Calculations on CH$_2$NH* → CHNH* + H* on Ru(0001) with harmonic transition-state theory on r2SCAN+rVV10//rev-vdW-DF2 (remark: the same calculation in rev-vdW-DF2 missed its lab check on barriers) yield a log10 k$_{fwd}$ (s⁻¹) at 200 °C of 13.0, a log10 k$_{fwd}$ (s⁻¹) at 300 °C of 13.1, a log10 k$_{fwd}$ (s⁻¹) at 400 °C of 13.1, a lg(k$_{rev}$/s⁻¹) at 300 °C, site-normalised, unit coverages of 7.0 and a log10 of the reaction probability per incident gas molecule at 300 °C of 0.0.
With harmonic transition-state theory on optB88-vdW//rev-vdW-DF2, we obtain for CH$_3$CHC(O)CHCHCHCH* → CH$_3$CHC(O)CHCHCHC* + H* on Ir(111) (remark: the same calculation in rev-vdW-DF2 missed its lab check on barriers) a log10 k$_{fwd}$ (s⁻¹) at 200 °C of 7.9, a log10 k$_{fwd}$ (s⁻¹) at 300 °C of 8.8, a log10 k$_{fwd}$ (s⁻¹) at 400 °C of 9.5 and a lg(k$_{rev}$/s⁻¹) at 300 °C, site-normalised, unit coverages of 7.7.
Calculations on MoOCl* → MoCl* + O* on Mo(111) with harmonic transition-state theory on r2SCAN+rVV10//rev-vdW-DF2 (remark: the same calculation in rev-vdW-DF2 missed its lab check on barriers) yield a log10 k$_{fwd}$ (s⁻¹) at 200 °C of 4.0, a log10 k$_{fwd}$ (s⁻¹) at 300 °C of 5.5, a log10 k$_{fwd}$ (s⁻¹) at 400 °C of 6.7 and a lg(k$_{rev}$/s⁻¹) at 300 °C, site-normalised, unit coverages of 6.6.
Calculations on the elementary step SiCl$_3$F* → SiCl$_2$F* + Cl* at the Co/Si-terminated (100) surface of CoSi with harmonic transition-state theory on rev-vdW-DF2 (remark: this method missed its lab check on barriers; DFT didn't follow the whole path) yield a log10 k$_{fwd}$ (s⁻¹) at 200 °C of 8.9, a log10 k$_{fwd}$ (s⁻¹) at 300 °C of 9.5, a log10 k$_{fwd}$ (s⁻¹) at 400 °C of 9.9, a lg(k$_{rev}$/s⁻¹) at 300 °C, site-normalised, unit coverages of -0.7 and a log10 of the reaction probability per incident gas molecule at 300 °C of -2.1.
With harmonic transition-state theory on RPBE//rev-vdW-DF2, we obtain for ScCl$_3$* + H* → ScCl$_2$* + HCl* on Al$_3$Sc(111) (Al/Sc termination) (remark: no saddle, and the path may rise further) a log10 of the forward rate constant in site⁻¹ s⁻¹ at 200 °C and unit coverages of -9.6, a log10 of the forward rate constant in site⁻¹ s⁻¹ at 300 °C and unit coverages of -5.3, a log10 of the forward rate constant in site⁻¹ s⁻¹ at 400 °C and unit coverages of -2.3 and a lg(k$_{rev}$/s⁻¹) at 300 °C, site-normalised, unit coverages of 12.9.
Calculations on the reaction CH3CCHCCH2* → CH2CCHCCH2* + H* on Ni/Si-terminated NiSi(111) with harmonic transition-state theory on optB88-vdW//rev-vdW-DF2 (remark: the same calculation in rev-vdW-DF2 missed its lab check on barriers) yield a log10 k$_{fwd}$ (s⁻¹) at 200 °C of 2.7, a log10 k$_{fwd}$ (s⁻¹) at 300 °C of 4.4, a log10 k$_{fwd}$ (s⁻¹) at 400 °C of 5.7 and a lg(k$_{rev}$/s⁻¹) at 300 °C, site-normalised, unit coverages of 3.6.
With harmonic transition-state theory on RPBE//rev-vdW-DF2, we obtain for CH$_2$CCH* → CH$_2$* + CHC* on Si-terminated IrSi(011) (lattice parameters b < a < c) a log10 k$_{fwd}$ (s⁻¹) at 200 °C of 0.1, a log10 k$_{fwd}$ (s⁻¹) at 300 °C of 2.5, a log10 k$_{fwd}$ (s⁻¹) at 400 °C of 4.1 and a lg(k$_{rev}$/s⁻¹) at 300 °C, site-normalised, unit coverages of 5.6.
With harmonic transition-state theory on r2SCAN+rVV10//rev-vdW-DF2, we obtain for surface decomposition of CH$_3$CH$_2$C* to CH$_3$CHC* + H* on the Si termination of TiSi$_2$(111) in the C54 phase (remark: the same calculation in rev-vdW-DF2 missed its lab check on barriers) a log10 k$_{fwd}$ (s⁻¹) at 200 °C of 6.9, a log10 k$_{fwd}$ (s⁻¹) at 300 °C of 7.8, a log10 k$_{fwd}$ (s⁻¹) at 400 °C of 8.5 and a lg(k$_{rev}$/s⁻¹) at 300 °C, site-normalised, unit coverages of 8.6.